Computed values

Task: estimate the GLLB-SC result for a sheet of ZrSSe (in-plane ε_xx = ε_yy = -1.5%).
Answer: directionally averaged hole effective mass (harmonic mean) 0.256 mₑ

Task: estimate the PBE+rVV10L result for NaK2AsCl6 (No. 225) (at p = 2 GPa).
Answer: directionally averaged hole effective mass (harmonic mean) 2.106 mₑ

Q: What does rev-vdW-DF2 give for SnPt2ZrS8 (No. 3)?
A: The directionally averaged hole effective mass (harmonic mean) is 1.026 mₑ.

Q: What does DFT (LDA) give for Zn2Cd2MgTe5 (No. 44) (+1% (001) biaxial strain)?
A: The directionally averaged hole effective mass (harmonic mean) is 0.207 mₑ.

Q: What does LAK give for Hf3SnO8 (No. 71) (using the SnGe3O8 cell parameters)?
A: The directionally averaged hole effective mass (harmonic mean) is 1.624 mₑ.

Task: estimate the optB88-vdW result for AlCuSiO4 (No. 24) (at p = 3 GPa) (remark: doubtful).
Answer: directionally averaged hole effective mass (harmonic mean) 5.715 mₑ

Q: What does DFT-PBE give for Ti2HfO6 (No. 21) (remark: doubtful)?
A: The directionally averaged hole effective mass (harmonic mean) is 1.786 mₑ.

Q: What does DFT-PBEsol give for ordered In0.25Ga0.75P (No. 160) ((11-20) biaxial strain, ε_∥ = +2.4%, ε_⊥ = 0)?
A: The directionally averaged hole effective mass (harmonic mean) is 0.188 mₑ, the E(ε) − E(0) is 13.66 meV atom⁻¹ and the average in-plane stress (tensile positive) is 4.184 GPa.

Q: What does DFT-PBE give for Lu2Ge2O5 (P-3m1) (at 4 GPa)?
A: The directionally averaged hole effective mass (harmonic mean) is 1.548 mₑ.

Q: What does DFT-r2SCAN give for W3MoO12 (I4mm) (+1.6% uniaxial strain along [001]) (remark: doubtful)?
A: The directionally averaged hole effective mass (harmonic mean) is 1.597 mₑ.

Q: What does DFT-PBEsol give for AlBN2 (P-4m2) (remark: doubtful)?
A: The directionally averaged hole effective mass (harmonic mean) is 0.717 mₑ.

Q: What does DFT-r2SCAN give for GeSi7C8 (P3m1) (+2% uniaxial strain along [0001], other dimensions held)?
A: The directionally averaged hole effective mass (harmonic mean) is 0.575 mₑ, the E(ε) − E(0) is 7.129 meV atom⁻¹ and the uniaxial stress σ (positive in tension) is 10.67 GPa.

Task: estimate the DFT-r2SCAN result for Tl3GeF7 (No. 127) (-0.8% (001) biaxial strain).
Answer: directionally averaged hole effective mass (harmonic mean) 1.141 mₑ, E(ε) − E(0) 0.574 meV atom⁻¹ and average in-plane stress (tensile positive) -0.352 GPa

Task: estimate the DFT-PBE result for In2BAlN4 (No. 6).
Answer: directionally averaged hole effective mass (harmonic mean) 0.394 mₑ

Q: What does DFT-r2SCAN give for Zr3Ge3Si6N16 (No. 1) (remark: doubtful)?
A: The directionally averaged hole effective mass (harmonic mean) is 2.466 mₑ.

Task: estimate the PBEsol+D3 result for Ga4In4SSe7 (No. 156) (-0.75% (0001) biaxial strain).
Answer: directionally averaged hole effective mass (harmonic mean) 0.436 mₑ

Q: What does DFT-PBE give for ordered In0.4Al0.6As (No. 5) ((001) biaxial strain, ε_∥ = +2%, ε_⊥ = 0)?
A: The directionally averaged hole effective mass (harmonic mean) is 0.104 mₑ, the E(ε) − E(0) is 8.607 meV atom⁻¹ and the average in-plane stress (tensile positive) is 2.573 GPa.

Q: What does DFT-PBEsol give for TlScCs2Cl6 (No. 225) ((001) biaxial strain, ε_∥ = +1.6%, ε_⊥ = 0)?
A: The directionally averaged hole effective mass (harmonic mean) is 0.682 mₑ, the E(ε) − E(0) is 2.359 meV atom⁻¹ and the average in-plane stress (tensile positive) is 0.797 GPa.

Task: estimate the DFT-r2SCAN result for Cd2Sn3MgO6 (No. 99) (at p = 3 GPa) (remark: doubtful: the gap is so narrow that the bands may be inverted).
Answer: directionally averaged hole effective mass (harmonic mean) 0.685 mₑ

Q: What does DFT-PBE give for Zn3Be3S4Se2 (No. 8) (+1% strain applied along the [001] axis)?
A: The directionally averaged hole effective mass (harmonic mean) is 0.424 mₑ, the E(ε) − E(0) is 0.604 meV atom⁻¹ and the uniaxial stress σ (positive in tension) is 1.148 GPa.

Task: estimate the BLYP result for Cd4CaSrP4 (No. 12).
Answer: directionally averaged hole effective mass (harmonic mean) 0.174 mₑ

Task: estimate the DFT-PBE result for ordered AlSb0.25As0.75 (No. 215) (-3% strain applied along the [001] axis).
Answer: directionally averaged hole effective mass (harmonic mean) 0.187 mₑ, E(ε) − E(0) 4.580 meV atom⁻¹ and uniaxial stress σ (positive in tension) -1.868 GPa

Task: estimate the optB88-vdW result for α-gallium sesquioxide ((0001) biaxial strain, ε_∥ = +3%, ε_⊥ = 0).
Answer: directionally averaged hole effective mass (harmonic mean) 1.558 mₑ

Q: What does WC give for PbCsBr2Cl (No. 123) (-0.8% (100) biaxial strain)?
A: The directionally averaged hole effective mass (harmonic mean) is 0.143 mₑ, the E(ε) − E(0) is 1.015 meV atom⁻¹ and the average in-plane stress (tensile positive) is -0.533 GPa.

Task: estimate the mBJ result for HfAl2SrO6 (No. 155) (at p = 4 GPa) (remark: doubtful).
Answer: directionally averaged hole effective mass (harmonic mean) 1.886 mₑ

Q: What does PBE+D3(BJ) give for Sc2Sb2S3Te3 (Cm)?
A: The directionally averaged hole effective mass (harmonic mean) is 0.414 mₑ.

Q: What does DFT-PBEsol give for LiGaO2 (Pna21)?
A: The directionally averaged hole effective mass (harmonic mean) is 1.062 mₑ.

Task: estimate the WC result for Mg2SrPAs (No. 99).
Answer: directionally averaged hole effective mass (harmonic mean) 0.598 mₑ

Q: What does rev-vdW-DF2 give for Ga5InN6 (No. 146) (+0.8% (11-20) biaxial strain)?
A: The directionally averaged hole effective mass (harmonic mean) is 0.290 mₑ.

Q: What does DFT-PBEsol give for Ta2SrBa3O9 (No. 164) ((11-20) biaxial strain, ε_∥ = +1.6%, ε_⊥ = 0)?
A: The directionally averaged hole effective mass (harmonic mean) is 1.832 mₑ and the average in-plane stress (tensile positive) is 3.266 GPa.

Task: estimate the DFT-r2SCAN result for ScNbO4 (P21) (remark: doubtful).
Answer: directionally averaged hole effective mass (harmonic mean) 1.700 mₑ

Task: estimate the DFT-r2SCAN result for ordered PbS0.5Se0.5 (No. 129) (-0.75% (001) biaxial strain).
Answer: directionally averaged hole effective mass (harmonic mean) 0.142 mₑ, E(ε) − E(0) 1.548 meV atom⁻¹ and average in-plane stress (tensile positive) -1.147 GPa